DFT-HSE06 predicts that rhombohedral Mg3WO6 [R3, No. 146] has a theoretical minimum direct band gap of 5.01 eV.
DFT-r2SCAN predicts that tetragonal LaCoBeSi2 [I-4m2, No. 119] has a mass per unit volume of 5.41 g/cm³, an E_coh of 4.89 eV/atom and a Fermi-level density of states of 0.37 per eV per atom.
r²SCAN+U gives monoclinic FrFeSn2O6 [P2/c, No. 13] (remark: the magnetic order is undecided) a max. atomic moment of 4.01 μB, a magnetisation μ0M of 0.31 T and a magnetic energy difference ΔE = E_other − EFM (lowest-energy other order) of -0.2 meV per magnetic atom.
DFT-r2SCAN predicts that cubic LiZrPtGa [F-43m, No. 216] has a mean atomic volume of 15.7 A^3/atom.
r²SCAN+rVV10 predicts that tetragonal KNiPS4 [P42/mnm, No. 136] has a ΔEf of -0.71 eV/atom.
r²SCAN+U gives tetragonal Cr2OsO6 [P42/mnm, No. 136] a magnetisation μ0M of 0.00 T and a magnetic energy difference ΔE = E_other − EFM (lowest-energy other order) of -19.1 meV per magnetic atom.
PBEsol+DMFT at 600 K gives monoclinic YNiO3 [P21/c, No. 14] (double counting: following, kelvin: 600) a proportion of states on the magnetic ions at that gap's poorer edge of 9 %.
DFT-r2SCAN gives tetragonal LiTi4CuAs2 [I4/mcm, No. 140] a ΔEf of -0.64 eV/atom.
DFT-HSE06 gives cubic KSbCl6 [Fm-3m, No. 225] a theoretical band gap of 3.06 eV.
an independent-particle absorption spectrum (r²SCAN, shifted to HSE06's gap) predicts that tetragonal Na3RhH4 [I4/mmm, No. 139] (gap: HSE06, wavelength: 589, thickness: 500) has a theoretical energy of the absorption threshold above the fundamental gap of 0.01 eV, a spread of the absorption onset energy E_onset between polarisations of 0.30 eV, an abs. coeff. (589 nm) of 8.79 per μm, a photovoltaic efficiency limit for an absorber thickness of 500 nm of 31.2 %, a 589 nm refractive index of 2.65 and a birefringence Δn at 589 nm of 0.593.
DFT-HSE06 gives CsSn [I-4] a theoretical band gap of 1.17 eV.
r²SCAN+U+rVV10 gives orthorhombic TlFeCl3F [Amm2, No. 38] a mass per unit volume of 4.40 g/cm³.
DFT-r2SCAN predicts that tetragonal RbLiMoO4 [I-4, No. 82] has a mean atomic volume of 18.5 A^3/atom.
r²SCAN+rVV10 gives tetragonal CaAl2Te4 [I422, No. 97] a mean atomic volume of 31.3 A^3/atom.
DFT-PBE gives trigonal BeZrN2 [P3m1, No. 156] a magnetization M of 0.00 μB/atom.
DFT-r2SCAN predicts that C15 ZrV2 [Fd-3m, No. 227] has a ΔEf of 0.06 eV/atom.
DFT-HSE06 predicts that rhombohedral BeHfO3 [R-3c, No. 167] has a mean atomic volume of 10.5 A^3/atom.
r²SCAN+U predicts that cubic NaLi2FeF6 [Fm-3m, No. 225] has a magnetization M of 0.00 μB/atom.
DFT-r2SCAN predicts that monoclinic YTiTaO6 [Pc, No. 7] has a B0 of 172 GPa.
r²SCAN+rVV10 gives tetragonal UNBr [P4/nmm, No. 129] a B0 of 49 GPa.
DFT-PBE gives hexagonal Hf3Zr2IrSb3 [P63/mcm, No. 193] a magnetization M of 0.00 μB/atom.
DFT-PBE predicts that orthorhombic K2PtSe2 [Immm, No. 71] has a magnetization M of 0.00 μB/atom.
an optimally tuned hybrid (PBE-based) predicts that half-Heusler LiMgP has a theoretical Eg,dir − Eg,fund (OT hybrid functional) of 1.27 eV, a tuned short-range exact-exchange mixing parameter of 30.2 % and a Wannier function spread (tuning orbital) of 2.76 Å².
an optimally tuned hybrid (PBE-based) gives orthorhombic CdSiN2 [Pna21, No. 33] a tuned short-range exact-exchange mixing parameter of 22.8 % and a Wannier function spread (tuning orbital) of 1.50 Å².
PBEsol+DMFT at 600 K predicts that rhombohedral AgMnF3 [R-3c, No. 167] (double counting: following, kelvin: 600) has a magnetic-ion PDOS normalized to the total DOS at the poorer DMFT gap edge (0 when the gap is absent or determined by a wide band) of 0.0 %.
PBEsol+DMFT at 600 K with a fixed double counting, paramagnetic gives TiVSe4 [P2/m] (double counting: fixed, kelvin: 600) a DMFT gap in the paramagnetic phase of 0.0 eV, a mass enhancement m*/m from DFT+DMFT of 1.7, a Sommerfeld coefficient γ per formula unit from DMFT of 19.5 mJ/(mol K²), a maximum persistent local magnetic moment along one axis in the paramagnetic state (DMFT) of 0.9 μB and a maximum root-mean-square z component of the instantaneous local moment in DMFT of 1.99 μB.
r²SCAN+rVV10 gives tetragonal Na2BeP2 [P-421m, No. 113] a ΔEf of -0.43 eV/atom.
r²SCAN+rVV10 gives tetragonal Tl2ZnSiTe4 [I-42m, No. 121] a mass per unit volume of 6.95 g/cm³, a formation energy with respect to competing phases of -12 meV atom⁻¹ and an E_coh of 3.00 eV/atom.
DFT-r2SCAN predicts that Tl4BaTe3 [I4/mcm] has an electronic contribution to the dielectric constant from r2SCAN of 13.87.
DFT-r2SCAN gives ZrSCl [Pmmn] a mean atomic volume of 23.4 A^3/atom.
DFT-PBE gives Cs2BaI4 [Pbam] (no spin) a theoretical minimum direct band gap of 3.86 eV.
r²SCAN+U gives NaVMoO6 [Cm] a mass per unit volume of 3.81 g/cm³ and a formation energy with respect to competing phases of 2 meV atom⁻¹.